At the r²SCAN+rVV10 level, PrTm4OsTe4 in Cm (remark: 4f moments left out; the magnetic order is undecided) shows a total magnetic moment per atom of 0.09 μB per atom.